crystal  system  theory  remark  harmonic wavenumber of the band's lowest mode [cm-1]  harmonic wavenumber of the band's highest mode [cm-1]
a-SiO2 surface at a coverage of 4.1 OH/nm²  band of the Si-O stretch of OH bonded to Si (mixed with the motion of the slab's own bonds; the lower in wavenumber of 2 such; 2 modes per cell) at the reacting site after the step O-H* + SiH3(NiPr2) → O-SiH3* + HNiPr2, supercell cross-section 1.5 nm²  r2SCAN+rVV10  such values missed their lab check in r2SCAN+rVV10; one small patch, and a learned potential made the glass; the product may have lower forms  925  954